Computed values

Task: estimate the AMSET without the carriers' screening of phonons (r2SCAN's bands fitted to HSE06's, with spin-orbit coupling) result for InScSe₂ [R-3m] (temperature: 600, bands: hse06, carriers: electrons, doping: 19).
Answer: AMSET-predicted Seebeck coefficient α at 600 K for 10¹⁹ cm⁻³ electron doping -433 μV K⁻¹